Within DFT (PBEsol), HfZrSnO6 (space group P3m1, no. 156) is found to have a harmonic mean of the directional hole effective masses of 0.983 m_0.

Within r2SCAN+D4, CuGaSiO4 (space group Cc, no. 9) (remark: doubtful) is found to have a harmonic mean of the directional hole effective masses of 6.385 m_0.

ordered Mg0.5Zn0.5O (space group Pm, no. 6) (+1% (010) biaxial strain) was studied in GLLB-SC, where its harmonic mean of the directional hole effective masses equals 1.155 m_0.

Within rev-vdW-DF2, ordered W0.5Mo0.5SSe (space group P-6m2, no. 187) (remark: doubtful) is found to have a harmonic mean of the directional hole effective masses of 0.661 m_0.

Mg2InAlO5 (space group P63/mmc, no. 194) was studied in r2SCAN meta-GGA (remark: doubtful), where its harmonic mean of the directional hole effective masses equals 2.310 m_0.

ordered Ga0.5Al1.5O3 (space group Cm, no. 8) (-0.8% [001] uniaxial strain) was studied in DFT (PBEsol), where its harmonic mean of the directional hole effective masses equals 3.863 m_0, its strain-induced change in total energy equals 0.578 meV atom⁻¹ and its σ (uniaxial, tension positive) equals -2.189 GPa.

Ga2AlPAs2 (space group I-4m2, no. 119) was studied in DFT (PBEsol), where its harmonic mean of the directional hole effective masses equals 0.171 m_0.

Within DFT (PBEsol), CsLaMoO5 (space group P4/nmm, no. 129) is found to have a harmonic mean of the directional hole effective masses of 2.796 m_0, a Voigt–Reuss–Hill shear modulus of 10.36 GPa, a polycrystalline Young's modulus (Hill) of 28.46 GPa, an elastic constant C11 of 102.4 GPa and an elastic constant C12 of 39.58 GPa.

Within DFT-LDA, Ba2AlTaO6 (space group P4/mmm, no. 123) (remark: doubtful) is found to have a harmonic mean of the directional hole effective masses of 1.317 m_0.

GaAl4BN6 (space group Cm, no. 8) (at 6 gigapascals) was studied in PBE+D3, where its harmonic mean of the directional hole effective masses equals 0.821 m_0.

Within DFT (PBEsol), ordered In0.5Ga0.5N (space group P-4m2, no. 115) (+1.5% [001] uniaxial strain) (remark: doubtful: the gap is so narrow that the bands may be inverted) is found to have a harmonic mean of the directional hole effective masses of 0.092 m_0.

Within DFT (PBEsol), Ba2SrHf3O9 (space group P-3m1, no. 164) (remark: doubtful) is found to have a harmonic mean of the directional hole effective masses of 1.185 m_0.

In5Cl9 (space group R-3c) (at 6 GPa) was studied in DFT (PBEsol) (remark: doubtful), where its harmonic mean of the directional hole effective masses equals 1.424 m_0.

Ca2BiCl (space group P3m1, no. 156) was studied in GLLB-SC (remark: doubtful), where its harmonic mean of the directional hole effective masses equals 0.644 m_0.

A sheet of ordered W0.5Mo0.5Se2 (biaxially strained in plane by +1.6%) was studied in optB86b-vdW, where its harmonic mean of the directional hole effective masses equals 0.515 m_0.

PbHfO3 (space group Pbam, no. 55) (+1% [010] uniaxial strain) was studied in r2SCAN meta-GGA (remark: doubtful), where its harmonic mean of the directional hole effective masses equals 0.724 m_0.